According to r²SCAN, Y6Ru2Cu (space group Immm) has an absorptive part of the interband relative permittivity at 3 eV of 13 and an absorptive part of the interband relative permittivity at 5 eV of 5.5.

According to r²SCAN, hexagonal IrBa (space group P6_3/mmc) has an absorptive part of the interband relative permittivity at 3 eV of 6.7 and an absorptive part of the interband relative permittivity at 5 eV of 8.0.

At the r²SCAN level, orthorhombic SnIn4Ag (space group Fddd) shows an absorptive part of the interband relative permittivity at 3 eV of 6.1 and an absorptive part of the interband relative permittivity at 5 eV of 1.7.

At the r²SCAN level, monoclinic ZnNi2Ca2 (space group C2/c) shows an absorptive part of the interband relative permittivity at 0.5 eV of 71, an absorptive part of the interband relative permittivity at 0.75 eV of 39, an absorptive part of the interband relative permittivity at 1 eV of 30, an absorptive part of the interband relative permittivity at 1.25 eV of 27, an absorptive part of the interband relative permittivity at 1.5 eV of 24 and an absorptive part of the interband relative permittivity at 2 eV of 18.

At the r²SCAN level, TaW3Mo4 (space group Immm) shows an absorptive part of the interband relative permittivity at 3 eV of 22 and an absorptive part of the interband relative permittivity at 5 eV of 23.

According to r²SCAN, TaIr3Ga2 (space group P4/mmm) has an absorptive part of the interband relative permittivity at 3 eV of 13 and an absorptive part of the interband relative permittivity at 5 eV of 9.9.

According to r²SCAN, hexagonal Hf2CaN3 (space group P6_3/mmc) has an absorptive part of the interband relative permittivity at 0.5 eV of 1.0, an absorptive part of the interband relative permittivity at 0.75 eV of 26, an absorptive part of the interband relative permittivity at 1 eV of 12, an absorptive part of the interband relative permittivity at 1.25 eV of 5.3, an absorptive part of the interband relative permittivity at 1.5 eV of 4.8 and an absorptive part of the interband relative permittivity at 2 eV of 3.8.

At the r²SCAN level, Y2ScZnN (space group P4/mmm) shows an absorptive part of the interband relative permittivity at 0.5 eV of 12, an absorptive part of the interband relative permittivity at 0.75 eV of 17, an absorptive part of the interband relative permittivity at 1 eV of 17, an absorptive part of the interband relative permittivity at 1.25 eV of 15, an absorptive part of the interband relative permittivity at 1.5 eV of 16 and an absorptive part of the interband relative permittivity at 2 eV of 16.

At the r²SCAN level, tetragonal IrSrGeSi2 (space group I4mm) shows an absorptive part of the interband relative permittivity at 0.5 eV of 62, an absorptive part of the interband relative permittivity at 0.75 eV of 52, an absorptive part of the interband relative permittivity at 1 eV of 39, an absorptive part of the interband relative permittivity at 1.25 eV of 36, an absorptive part of the interband relative permittivity at 1.5 eV of 33 and an absorptive part of the interband relative permittivity at 2 eV of 13.

At the r²SCAN level, Mo2Ga4Al3 (space group C2/m) shows an absorptive part of the interband relative permittivity at 0.5 eV of 16, an absorptive part of the interband relative permittivity at 0.75 eV of 13, an absorptive part of the interband relative permittivity at 1 eV of 23, an absorptive part of the interband relative permittivity at 1.25 eV of 21, an absorptive part of the interband relative permittivity at 1.5 eV of 16 and an absorptive part of the interband relative permittivity at 2 eV of 16.

At the r²SCAN level, Mg6Ni2Ag (space group Immm) shows an absorptive part of the interband relative permittivity at 0.5 eV of 115, an absorptive part of the interband relative permittivity at 0.75 eV of 53, an absorptive part of the interband relative permittivity at 1 eV of 30, an absorptive part of the interband relative permittivity at 1.25 eV of 29, an absorptive part of the interband relative permittivity at 1.5 eV of 25 and an absorptive part of the interband relative permittivity at 2 eV of 19.

At the r²SCAN level, orthorhombic Zn10Cu2La (space group Fmmm) shows an absorptive part of the interband relative permittivity at 3 eV of 11 and an absorptive part of the interband relative permittivity at 5 eV of 5.8.

According to r²SCAN, CaPt2B (space group P6222) has an absorptive part of the interband relative permittivity at 0.5 eV of 85, an absorptive part of the interband relative permittivity at 0.75 eV of 28, an absorptive part of the interband relative permittivity at 1 eV of 20, an absorptive part of the interband relative permittivity at 1.25 eV of 20, an absorptive part of the interband relative permittivity at 1.5 eV of 25 and an absorptive part of the interband relative permittivity at 2 eV of 22.

At the r²SCAN level, Y4Ni2Ga5 (space group P2/m) shows an absorptive part of the interband relative permittivity at 0.5 eV of 85, an absorptive part of the interband relative permittivity at 0.75 eV of 52, an absorptive part of the interband relative permittivity at 1 eV of 36, an absorptive part of the interband relative permittivity at 1.25 eV of 28, an absorptive part of the interband relative permittivity at 1.5 eV of 23 and an absorptive part of the interband relative permittivity at 2 eV of 14.

According to r²SCAN, cubic Al4Fe7Ge6 (space group Im-3m) has an absorptive part of the interband relative permittivity at 0.5 eV of 43, an absorptive part of the interband relative permittivity at 0.75 eV of 25, an absorptive part of the interband relative permittivity at 1 eV of 31, an absorptive part of the interband relative permittivity at 1.25 eV of 28, an absorptive part of the interband relative permittivity at 1.5 eV of 26 and an absorptive part of the interband relative permittivity at 2 eV of 26.

At the r²SCAN level, orthorhombic PdZr3S (space group Cmcm) shows an absorptive part of the interband relative permittivity at 3 eV of 11 and an absorptive part of the interband relative permittivity at 5 eV of 7.8.

According to r²SCAN, LaBi2O6 (space group P-31m) has an absorptive part of the interband relative permittivity at 3 eV of 1.6 and an absorptive part of the interband relative permittivity at 5 eV of 1.9.

According to r²SCAN, monoclinic CrTiB (space group C2/m) has an absorptive part of the interband relative permittivity at 0.5 eV of 57, an absorptive part of the interband relative permittivity at 0.75 eV of 34, an absorptive part of the interband relative permittivity at 1 eV of 34, an absorptive part of the interband relative permittivity at 1.25 eV of 29, an absorptive part of the interband relative permittivity at 1.5 eV of 26 and an absorptive part of the interband relative permittivity at 2 eV of 26.

According to r²SCAN, tetragonal CoLi4H6 (space group P4/mnc) has an absorptive part of the interband relative permittivity at 3 eV of 1.3 and an absorptive part of the interband relative permittivity at 5 eV of 1.2.

At the r²SCAN level, Cu8Zn3 (space group C2/m) shows an absorptive part of the interband relative permittivity at 0.5 eV of 40, an absorptive part of the interband relative permittivity at 0.75 eV of 9.6, an absorptive part of the interband relative permittivity at 1 eV of 4.7, an absorptive part of the interband relative permittivity at 1.25 eV of 2.7, an absorptive part of the interband relative permittivity at 1.5 eV of 1.6 and an absorptive part of the interband relative permittivity at 2 eV of 1.1.

According to r²SCAN, orthorhombic CdAuSr (space group Pnma) has an absorptive part of the interband relative permittivity at 3 eV of 6.5 and an absorptive part of the interband relative permittivity at 5 eV of 4.1.

At the r²SCAN level, monoclinic Au3Cu2Pd8 (space group P2/m) shows an absorptive part of the interband relative permittivity at 0.5 eV of 99, an absorptive part of the interband relative permittivity at 0.75 eV of 64, an absorptive part of the interband relative permittivity at 1 eV of 44, an absorptive part of the interband relative permittivity at 1.25 eV of 33, an absorptive part of the interband relative permittivity at 1.5 eV of 26 and an absorptive part of the interband relative permittivity at 2 eV of 19.

According to r²SCAN, Sc2ZrInB (space group P4/mmm) has an absorptive part of the interband relative permittivity at 3 eV of 17 and an absorptive part of the interband relative permittivity at 5 eV of 10.

At the r²SCAN level, hexagonal ordered W0.5Mo0.5Ru3 (space group P-6m2) shows an absorptive part of the interband relative permittivity at 3 eV of 42 and an absorptive part of the interband relative permittivity at 5 eV of 12.